Computed values

WVO4 (Cmmm), +2.4% uniaxial strain along [100], other dimensions held
functional: WC
magnetic moment per atom: 0.31 μB/atom

Fe2Pt3Ni (P2/m), +3% shear strain between [001] and [010]
functional: PBE
magnetic moment per atom: 1.29 μB/atom

WReSe4 (P-6m2), P = 1 GPa
functional: PBE+D3(BJ)
magnetic moment per atom: 0.00 μB/atom

FeNi3B4 (Pm), applied [010]–[001] shear of +3.6%
functional: PBE
magnetic moment per atom: 0.11 μB/atom

Ni3TeO6 (R3)
functional: PBEsol
remark: not the ground state
magnetic moment per atom: 0.60 μB/atom

LiMnO2 (P-1)
functional: PBE
magnetic moment per atom: 0.00 μB/atom

VPtTe4 (P2/m), -1.5% uniaxial strain along [001]
functional: LDA
magnetic moment per atom: 0.26 μB/atom

TiVI6 (P-31m), ε_[0001] = +0.5%, uniaxial
functional: LDA (VWN)
magnetic moment per atom: 0.32 μB/atom